Computed values

Q: What does HSE06 hybrid DFT give for HfNiSi3Zr (Amm2) (lattice fixed to that of HfTiNiSi3)?
A: The theoretical band gap is 0.00 eV.

Task: estimate the r2SCAN meta-GGA result for AuC4N4Rb3 (R3c).
Answer: theoretical band gap 4.68 eV

Task: estimate the r2SCAN meta-GGA result for Ga2SSe3Zn (Cm).
Answer: electron effective mass 0.17 m_e

Task: estimate the GGA-PBEsol result for C2NTi3 (I4/mmm) (lattice fixed to that of Zr3C2N).
Answer: density of states within about 0.2 eV of the Fermi level 0.360 states/eV per atom, Drude plasma energy (mean over directions) 4.332 eV, Drude plasma energy (in the basal plane) 4.296 eV, Drude plasma energy (along c) 4.402 eV, resistivity times mean free path, ρλ (mean over directions) 13.69 10⁻¹⁶ Ω m² and resistivity times mean free path, ρλ (in the basal plane) 13.74 10⁻¹⁶ Ω m²

Q: What does SCAN+rVV10 give for O3SbY (R3m)?
A: The volume is 17.4 Å³/atom.

Q: What does r2SCAN meta-GGA give for Al4MoPt2Ti (Pmmm)?
A: The volume is 14.9 Å³/atom.

Q: What does r2SCAN meta-GGA give for S2Se5TeTi4 (P3m1)?
A: The density of states within about 0.4 eV of the Fermi level is 0.355 states/eV per atom.

Task: estimate the HSE06 hybrid DFT result for Ti6As (P-31m).
Answer: elastic constant C33 161.2 GPa, elastic constant C44 68.84 GPa, Poisson's ratio (Hill average) 0.259, longitudinal speed of sound in a polycrystal 6.413 km/s, transverse speed of sound in a polycrystal 3.660 km/s and elastic Debye temperature 459.3 K

Task: estimate the DFT-LDA result for SeTe2 (P6_3mc) (under an applied pressure of 1.5 GPa).
Answer: lowest optical phonon at the zone centre (negative if imaginary) 38.50 cm⁻¹

Task: estimate the r²SCAN+rVV10 result for MgPbS4SnZn (P2/m).
Answer: volume 20.9 Å³/atom

Task: estimate the vdW-DF-cx result for LuCoBN (P4/nmm).
Answer: density of states within about 0.2 eV of the Fermi level 0.245 states/eV per atom

Task: estimate the r2SCAN meta-GGA result for CaZn2 (Imma).
Answer: density of states within about 0.2 eV of the Fermi level 0.472 states/eV per atom, Drude plasma energy (mean over directions) 4.670 eV and resistivity times mean free path, ρλ (mean over directions) 15.31 10⁻¹⁶ Ω m²